With DFT-r2SCAN, we obtain for BiYO2Te in I4mm an average electron effective mass of 0.22 m_e.
With DFT-PBEsol, we obtain for cubic Y$_{2}$O$_{3}$ in Ia-3 (biaxially strained by -2% in the (001) plane) an average electron effective mass of 0.53 m_e.
Calculations on a two-dimensional structure of CuSbBr$_{4}$ with DFT (LDA) yield an average electron effective mass of 0.33 m_e.
With rev-vdW-DF2, we obtain for P4S5 in P21/m (+3.6% shear strain between [100] and [010]) (remark: doubtful) an average electron effective mass of 0.82 m_e.
Calculations on SnSi$_{2}$O$_{6}$ in C2/c with GLLB-SC yield an average electron effective mass of 0.54 m_e.
With DFT-PBEsol, we obtain for LiBO$_{2}$ in P2$_{1}$/c ((001) in-plane biaxial strain of -1.5%, no out-of-plane cell relaxation) an average electron effective mass of 0.63 m_e.
Calculations on ZnPbTe$_{2}$ in R3m with AM05 yield an average electron effective mass of 0.41 m_e.
With r2SCAN+D3(BJ), we obtain for ordered InSe$_{0.875}$S$_{0.125}$ in Pm an average electron effective mass of 0.13 m_e.
With DFT (LDA), we obtain for ordered Zr$_{0.25}$Hf$_{0.75}$O$_{2}$ in Cmmm an average electron effective mass of 0.83 m_e.
With DFT-PBEsol, we obtain for nitratine (NaNO$_{3}$) an average electron effective mass of 2.46 m_e.
With GLLB-SC, we obtain for ordered Si$_{0.625}$Ge$_{0.375}$ in P-43m ((111) in-plane biaxial strain of +2.4%, no out-of-plane cell relaxation) (remark: doubtful) an average electron effective mass of 0.33 m_e.
With DFT-PBEsol, we obtain for LiRbS in P4/nmm an average electron effective mass of 0.32 m_e.
With GLLB-SC, we obtain for TiCaO$_{3}$ in Pm-3m (fixed CaZrO$_{3}$ cell) (remark: doubtful) an average electron effective mass of 0.91 m_e.
Calculations on PbSe2O5 in P21/c with DFT-PBEsol (remark: doubtful) yield an average electron effective mass of 1.93 m_e.
Calculations on Sc$_{2}$LuLaO$_{6}$ in R32 with DFT-r2SCAN yield an average electron effective mass of 0.75 m_e.
With DFT-PBE, we obtain for ordered Hf$_{0.25}$Zr$_{0.75}$O$_{2}$ in C222 (biaxially strained by +1.5% in the (001) plane) an average electron effective mass of 0.67 m_e.
With DFT-PBEsol, we obtain for Sc6InAlN8 in Pmmm an average electron effective mass of 0.25 m_e.
Calculations on HfGeSi$_{2}$O$_{8}$ in I-4m2 (biaxially strained by +2% in the (110) plane) with MS2 yield an average electron effective mass of 0.35 m_e.
Calculations on AuK$_{5}$As$_{2}$ in P6$_{3}$/mmc ((10-10) in-plane biaxial strain of +1.6%, no out-of-plane cell relaxation) with DFT-PBEsol (remark: doubtful: the gap is so narrow that the bands may be inverted) yield an average electron effective mass of 0.22 m_e.
Calculations on ReCs$_{2}$Cl$_{6}$ in Fm-3m with DFT-PBEsol yield an average electron effective mass of 1.70 m_e.
Calculations on PbSn3O4 in Cm (at 2 GPa) with rev-vdW-DF2 yield an average electron effective mass of 0.26 m_e.
With DFT-PBE, we obtain for Al$_{6}$P$_{5}$As in R3 an average electron effective mass of 0.33 m_e.
Calculations on GaBN2 in R3m (at 5 GPa) with DFT-PBEsol yield an average electron effective mass of 0.43 m_e.
Calculations on Li8GeO6 in R-3 (-0.8% biaxial strain in the (0001) plane) with DFT-PBEsol yield an average electron effective mass of 0.66 m_e.